First-principles data

According to Stillinger-Weber (force field), CdHg₃SSeTe₂ (space group Cm) has a Voigt–Reuss–Hill shear modulus of 18.46 GPa, an E_VRH of 49.16 GPa, a Poisson's ratio from the Hill-averaged bulk and shear moduli of 0.332, a speed of sound (longitudinal, polycrystalline) of 3.128 km/s, a polycrystalline transverse sound velocity of 1.570 km/s and an elastic Debye temperature θ_D of 168.8 K.
At the PET-OMat-S (machine-learned potential) level, MnFe2Ni (space group I4/mmm) shows a Voigt–Reuss–Hill shear modulus of 84.08 GPa, an E_VRH of 214.3 GPa, an elastic stiffness coefficient c11 of 222.0 GPa, an elastic stiffness coefficient c12 of 138.6 GPa, an elastic stiffness coefficient c13 of 124.2 GPa and an elastic stiffness coefficient c33 of 211.5 GPa.
At the PBEsol level, In₅AlAs₆ (space group Pmm2) shows a Voigt–Reuss–Hill shear modulus of 27.78 GPa, an E_VRH of 71.78 GPa, a Poisson's ratio from the Hill-averaged bulk and shear moduli of 0.292, a hardness (Vickers, empirical estimate) of 4.194 GPa, a speed of sound (longitudinal, polycrystalline) of 4.208 km/s and a polycrystalline transverse sound velocity of 2.280 km/s.
At the PBEsol level, KNaTeBrCl₅ (space group P1) shows a Voigt–Reuss–Hill shear modulus of 3.94 GPa, an E_VRH of 10.54 GPa, an ω_max(Γ) of the simulation cell of 265.4 cm^-1, an energy of mixing ΔE_mix (reference states: KNaTeBr₆ and KNaTeCl₆, both in space group P312) of 0.108 meV/atom, a Poisson's ratio from the Hill-averaged bulk and shear moduli of 0.337 and a speed of sound (longitudinal, polycrystalline) of 2.488 km/s.